The reaction C6H13S* + H2O → HexSH + OH* at a full inhibitor layer of hexanethiol (bound by HexSH → C6H13S* + ½ H2; 6.1 per nm²) on clean (111) surface of copper (in-plane cell area 1.48 nm²) was studied in r²SCAN+rVV10, where its d_TS(H–S) of the bond formed in the reaction equals 1.40 Å, its d_TS(O–H) of the bond cleaved in the reaction equals 1.62 Å, its smallest of the 3 scissile sulfur–copper bond distances at the transition state equals 2.37 Å, its longest sulfur–copper distance in the transition state among the 3 such bonds broken in the reaction equals 3.09 Å, its minimum possible magnitude of the transition state's imaginary frequency equals 139 cm^-1 and its ZPE correction to E_TS (reference: separated reactants) equals 0.01 eV.